First-principles data

CH2CHCHC* → CHCHCHC* + H* on Ir(100)
functional: r²SCAN+rVV10//rev-vdW-DF2
remark: the same calculation in rev-vdW-DF2 missed its lab check
forward activation barrier from the adsorbed reactant: 0.16 eV

ruthenium (0001) bearing a complete H adlayer in the fcc positions, Hf atom (in a molecule with no bond to the surface; bonded to 4 I) of intact adsorbed HfI4, areal coverage of 0.99 per square nanometer
functional: r²SCAN ΔSCF on r²SCAN+rVV10 geometries
remark: not checked against measurements; less sure for a transition metal in a compound
initial-state Hf 4f7/2 binding energy shift (vs. Hf bound to 4 I in gaseous HfI4, work function of the adsorbate-free surface added): 0.09 eV